DFT results

(101) surface of α-cristobalite SiO2 with a single-silanol density of 4.9 nm⁻², etch step (*O)SiF3 + NH3(g) → *OH + SiF3(NH2)(g) (NH3 breaking the last Si-O back bond; once the site has reacted with 2 HF), lateral cell size: 1.63 nm² by r2SCAN+rVV10 (remark: not checked against measurements) → ΔE_ads prior to reaction (< 0 when bound) -0.97 eV, reaction energy ΔE_r (free reactants → free products) 0.66 eV, overall reaction energy at the best site identified (reactants and products both separated) 0.58 eV, final-state energy relative to the separated reactants (products still adsorbed) -0.10 eV, E_des of the gaseous product 0.76 eV
(2×1)-reconstructed Si(100) carrying one H on every dimer atom, etch step (*Si)2(*SiH)SiF + HCl(g) → (*Si)2SiClF + *SiH2 (HCl breaking the Si-Si dimer bond), in-plane supercell area: 1.18 nm2 by ωB97M-V//r2SCAN+rVV10 with a CCSD(T) cluster correction (remark: not checked against measurements) → ΔE_ads before reaction (negative if bound) -0.23 eV, reaction energy from the separated reactants to the product -1.14 eV
MgF2 (110) surface, ligand transfer F* + HCl → Cl* + HF, which hands Cl to a top Mg atom (originally bonded to 5 F), in-plane supercell area: 1.58 nm2 by ωB97M-V//r2SCAN+rVV10 (remark: not checked against measurements) → ΔE_ads before reaction (negative if bound) -0.77 eV
clean GaAs(001) β2(2×4), reaction In(CH3)3(g) → In(CH3)2* + CH3* (dissociative adsorption) at the two atoms of one dimer (bare As and bare As), top dimer, 2.55 nm² surface cell by RPBE//r2SCAN+rVV10 (remark: not checked against measurements) → adsorption energy of the reactant before it reacts (negative values mean binding) 0.21 eV, reaction energy relative to the separated reactants -0.37 eV
4H-SiC (11-20) surface with the remaining sites H-covered, reaction H(g) + NH2* → NH* + H2(g) (abstraction by a radical) at a surface Si atom, H on an adjacent C, 1.07 nm² surface cell by RPBE//r2SCAN+rVV10 (remark: not checked against measurements) → adsorption energy of the reactant before it reacts (negative values mean binding) 0.09 eV, net reaction energy including product desorption, from separated reactants to separated products 0.01 eV, reaction energy excluding product desorption (separated reactants to adsorbed products) 0.03 eV, ΔE_des of the gaseous product -0.02 eV
adsorbate-free Si(001)-(2×1) with one As atom immediately below the reaction site, reaction AsH3(g) → AsH2* + H* (dissociative adsorption) at the two atoms of one dimer (bare Si and bare Si), 2.36 nm² simulation cell by rev-vdW-DF2//r2SCAN+rVV10 (remark: not checked against measurements) → adsorption energy of the reactant before it reacts (negative values mean binding) -0.83 eV, reaction energy relative to the separated reactants -2.11 eV
buckled-dimer p(2×2) phase of the pristine Ge(100) surface, etch step PF3(g) → F (on 1 Ge) + PF2 (on 1 Ge) (PF3 breaking its P-F bond), lateral cell size: 1.28 nm² by HSE06-D3(BJ)//r2SCAN+rVV10 (remark: not checked against measurements) → ΔE_ads prior to reaction (< 0 when bound) -0.78 eV, reaction energy from separated reactants to product -0.51 eV
monoclinic HfO2(-111) with hydroxyl coverages of 2.3 OH/nm² (terminal) and 2.3 OH/nm² (bridging), reaction O-HfI3* + H2O → O-HfI2(OH)* + HI (co-reactant's ligand exchange; following O-H* + HfI4 → O-HfI3* + HI; the grafted Hf is bonded to two O and one OH of the surface), 1.31 nm² simulation cell by ωB97M-V//r2SCAN+rVV10 (remark: not checked against measurements) → adsorption energy of the reactant before it reacts (negative values mean binding) -1.68 eV, net reaction energy including product desorption, from separated reactants to separated products 0.18 eV, ΔE_rxn from the separated reactants to the separated products, at the most favourable site found 0.09 eV, reaction energy excluding product desorption (separated reactants to adsorbed products) -0.42 eV, ΔE_des of the gaseous product 0.60 eV
β-Si3N4(0001) with 6.0 surface NH2 and 6.0 surface NH species per square nanometre, reaction N-H* + Hf(NEtMe)4 → N-Hf(NEtMe)3* + HNEtMe (first ligand exchange), 1.50 nm² simulation cell by r2SCAN+rVV10 (remark: not checked against measurements) → adsorption energy of the reactant before it reacts (negative values mean binding) -0.98 eV, net reaction energy including product desorption, from separated reactants to separated products -0.58 eV, ΔE_rxn from the separated reactants to the separated products, at the most favourable site found -0.71 eV, reaction energy excluding product desorption (separated reactants to adsorbed products) -0.49 eV
Si0.5Ge0.5(100)-(2×1), with one F on each dimer atom, etch step (*Si)2GeF2 + HF(g) → (*Si)GeF3 + *SiH (HF breaking the Ge-Si back bond; once the site has reacted with 1 F2), at a site where one Ge atom starts bonded to F at 1.72, F at 1.77, Si at 2.39, Si at 2.40 Å, 1.22 nm² cell by ωB97M-V//r2SCAN+rVV10 (remark: not checked against measurements; one random arrangement of the alloy) → ΔE_ads before reaction (negative if bound) -0.54 eV, reaction energy from the separated reactants to the product -0.31 eV
fluorinated α-Al2O3(0001), with 10.2 F per nm², ligand transfer F* + Al(CH3)3 → CH3* + AlF(CH3)2, which hands CH3 to a top Al atom (originally bonded to 2 O and 2 F), 1.37 nm² cell by rev-vdW-DF2//r2SCAN+rVV10 (remark: not checked against measurements; the starting site has a lower form) → ΔE_ads before reaction (negative if bound) -1.24 eV, reaction energy ΔE = E(separated products) − E(separated reactants) -0.48 eV, E(adsorbed products) − E(separated reactants) -1.40 eV, energy change on desorption of the gaseous product 0.92 eV
β-ZrF4(100), ligand transfer F* + TiCl4 → Cl* + TiFCl3, which hands Cl to a top Zr atom (originally bonded to 6 F), 1.54 nm² cell by HSE06-D3(BJ)//r2SCAN+rVV10 (remark: not checked against measurements) → ΔE_ads before reaction (negative if bound) -0.92 eV, reaction energy ΔE = E(separated products) − E(separated reactants) 0.04 eV, E(adsorbed products) − E(separated reactants) -0.54 eV, energy change on desorption of the gaseous product 0.58 eV
H-covered In0.5Ga0.5P(001)-2×2, reaction SiH4(g) + H* → SiH3* + H2(g) (exchange with a surface group; the molecule's H atom bonds to the surface group's H atom, and the rest of the molecule stays on the surface) at a surface P atom, dimers with one H each, 1.28 nm² simulation cell by HSE06-D3(BJ)//r2SCAN+rVV10 (remark: not checked against measurements; one random arrangement of the alloy) → adsorption energy of the reactant before it reacts (negative values mean binding) -0.39 eV, net reaction energy including product desorption, from separated reactants to separated products 0.10 eV, reaction energy excluding product desorption (separated reactants to adsorbed products) -0.01 eV, ΔE_des of the gaseous product 0.11 eV
bare cobalt (0001) facet, etch step HF(g) → F (on 3 Co) + H (on 3 Co) (HF breaking its H-F bond), in-plane supercell area: 0.84 nm2 by r2SCAN+rVV10 (remark: not checked against measurements) → ΔE_ads before reaction (negative if bound) -0.24 eV, reaction energy from the separated reactants to the product -1.31 eV
fluorinated β-Ga2O3(010), θ(F) = 11.6 nm⁻², ligand transfer F* + SiHCl(CH3)2 → Cl* + SiHF(CH3)2, which hands Cl to a top Ga atom (originally bonded to 3 F and 2 O), in-plane supercell area: 1.37 nm2 by rev-vdW-DF2//r2SCAN+rVV10 (remark: not checked against measurements; the surface is metastable, as it has a lower form) → ΔE_ads before reaction (negative if bound) -0.89 eV, E(adsorbed products) − E(separated reactants) -0.37 eV
clean monoclinic ZrO2(-111) surface, etch step PF3(g) → F (on 1 Zr) + PF2 (on 1 O and 2 Zr) (PF3 breaking its P-F bond), lateral cell size: 1.33 nm² by RPBE//r2SCAN+rVV10 (remark: not checked against measurements; the path starts from an adduct) → ΔE_ads prior to reaction (< 0 when bound) -0.10 eV
AlN(10-10), outermost Al atoms each bonded to one NH2, outermost N atoms each bonded to one H, reaction N-AlMe2* + H → N-AlMe* + CH4 (ligand's removal by a hydrogen atom; following N-H* + AlMe3 → N-AlMe2* + CH4; the grafted Al is bonded to one N and one NH2 of the surface), 0.93 nm² simulation cell by RPBE//r2SCAN+rVV10 (remark: not checked against measurements) → adsorption energy of the reactant before it reacts (negative values mean binding) -0.02 eV, net reaction energy including product desorption, from separated reactants to separated products -1.74 eV, reaction energy excluding product desorption (separated reactants to adsorbed products) -1.61 eV, ΔE_des of the gaseous product -0.13 eV